formula	space group	case	functional	result
Mg3RhIn	Cmcm	(023) surface	r2SCAN meta-GGA	work function φ 3.51 eV
Pb2TeS	#166	-	HSE06 hybrid DFT	HSE06 hole complexity factor 1.0; smallest principal hole effective mass (HSE06) 0.06 m₀; HSE06 hole effective mass along the heaviest direction 0.19 m₀; minimum vertical separation between the two highest valence bands near the VBM (HSE06) 0.66 eV; assured hole Fermi surface complexity factor (HSE06) 0.9; assured DOS mass md* for holes from HSE06 0.08 m₀
Sr4IrZn3	Pmm2	(001) surface	r2SCAN meta-GGA	surface energy 0.33 J m⁻²
AsO2	#62	-	r2SCAN meta-GGA	optical permittivity ε_opt 3.51